Computed values

When off-center N on Al's site in RhAl in Pm-3m is calculated with PBEsol + defect scattering theory (remark: not checked against measurements), the Δρ$_0$/c in the dilute limit is 37.5 μΩ cm per at.%.
When the reaction O-ZrCl3* + H → O-ZrCl2* + HCl (ligand's removal by a hydrogen atom; following O-H* + ZrCl4 → O-ZrCl3* + HCl; the grafted Zr is bonded to one O and one OH of the surface) on low-cristobalite SiO$_2$(101) carrying 4.9 single (Q³) SiOH groups per 100 Å² (1.63 nm² cell) is calculated with RPBE//r2SCAN+rVV10 (remark: not checked against measurements), the reaction energy from separated reactants to separated products is 0.09 eV, the energy of reaction with all products still adsorbed, relative to the isolated reactants is -0.08 eV and the E$_{des}$ of the gas-phase product is 0.18 eV.